| Crystal | System | Functional | V–O(ligand) Wiberg bond index | Wiberg bond order between V and the oxo ligand | Smallest V–O(water) Wiberg bond index (WBI) | Largest V–water Wiberg bond order |
|---|---|---|---|---|---|---|
| aqueous [VO(O2)(H2O)4]⁺ | distorted pentagonal bipyramidal, singlet, ligand bound by 2 O; ligand, in any protonation state: peroxide | ωB97M-V/SMD//B3LYP-D4 with no outer waters | 0.80 | 2.12 | 0.17 | 0.33 |